Q: What does r2SCAN give for a neutral lanthanum vacancy defect in tetragonal La2Ni3P4 (P-4m2) (36 atoms/cell)?
A: The mean density of states in a window of roughly ±0.4 eV centred on EF is 0.474 states/eV per atom.

Task: estimate the r2SCAN result for a neutral Te vacancy (site 1 of 4) in Pb4SnSeTe4 (I4mm) (30-atom cell).
Answer: mean radial displacement of the defect's first coordination shell (positive outward) -0.082 Å and largest atomic shift in the host crystal 0.159 Å